Simulation summary

Formula, Space group, System, measured, Functional, Remark, Result
ordered Hg0.25Zn0.75S, "P-4m2, tetragonal", "neutral sulfur-on-mercury antisite (S_Hg), 32-atom supercell, +1.2% in-plane biaxial strain, (001)-oriented in the ordered crystal's frame, pure-element reservoirs", -, PBEsol, -, ΔEf 2.17 eV
Ga1 In5 Se6, -, "neutral vacant indium site (Va_In) (site 4 of 5) in a sheet, supercell size: 36 atoms", -, PBEsol, "doubtful: the moment doesn't fit the electron count, so bands are partly filled on this k-mesh", net spin magnetic moment per cell 0.714 μB; maximum spin magnetic moment on a single atom 0.130 μB
Cd1 K1 Sb1, "P4/nmm, tetragonal", "indium substitutional on cadmium (In_Cd), site fraction 1/8", -, PBEsol, -, a-axis length 4.838 angstrom; cell parameter along the c axis 8.105 angstrom; ⟨d⟩ from the doped site to its 4 NNs 2.960 angstrom; relative change in volume per atom 1.532 %
zincblende SnC, -, "boron substitutional on tin (B_Sn), 25% B-doped", -, TPSS, doubtful, net spin magnetic moment per cell 0.120 μB; maximum spin magnetic moment on a single atom 0.017 μB
LaWB4, Cmmm, -, -, revTPSS, -, theoretical energy gap 0.00 eV
(100) Bi1 Cs5 Sb2 Sr2 surface, "I4mm, tetragonal", slab thickness = 12.0 Å, -, HSE06, -, EA 1.82 eV
GaAlBAs3, P3m1, "(11-20) surface, 9.6 Å film", -, r2SCAN, -, valence band maximum below the vacuum level 5.21 eV
SnSi3Ge4, Pmm2, "neutral Sn-on-Ge antisite (next to 2 Si and 2 Sn), 32-atom cell, from the pure elements", -, optB88-vdW, -, ΔEf 0.46 eV
Na2TaNbO6, R-3, "(11-20) surface, 11.1 Å film", -, PBE, -, valence band maximum below the vacuum level 6.39 eV
RuPtAl2, Fm-3m, -, -, LAK, -, "near-Fermi-level density of states (DOS, window half-width ≈ 0.4 eV) 0.299 states/eV per atom"
zincblende AlN, -, -, "AlN (P63mc): shear modulus 131 GPa; AlN (hexagonal, P63mc): Young's modulus 345 GPa", PET-OMat-S (machine-learned potential), -, VRH shear modulus G 125.8 GPa; Young's modulus (Voigt–Reuss–Hill average) 309.1 GPa; C11 290.1 GPa; C12 139.9 GPa; C44 177.6 GPa; highest Γ-point phonon frequency of the simulation cell 693.2 cm-1
Mg1 Pb1 S1 Se1, "R3m, rhombohedral", -, -, PBE, -, hole effective mass (harmonic mean over directions) 0.298 m_0; VRH shear modulus G 29.81 GPa; Young's modulus (Voigt–Reuss–Hill average) 76.08 GPa; C11 90.78 GPa; C12 37.13 GPa
Ca1 Mg14 Nb1, "P-6m2, hexagonal", "neutral vacant magnesium site (Va_Mg) (next to 2 Ca and 10 Mg), 48-atom supercell, referenced to the pure elements", -, PBE, doubtful: it includes the strain energy of another functional's geometry, ΔEf 0.53 eV
S1 Te1 W1, "P6_3mc, hexagonal", "2D form, 2-layer-thick film", -, LDA, doubtful, EA 3.33 eV
TiO2-II, Pbcn, "(100) surface, 4.5 Å film", TiO2 (phase not stated): electron affinity 3.9 eV, r2SCAN, -, EA 4.68 eV
(11-20) In1 Ti1 surface, "P-6m2, hexagonal", slab thickness = 9.3 Å, -, PBEsol, doubtful: it includes the strain energy of another functional's geometry, γ_surf 1.15 J/m2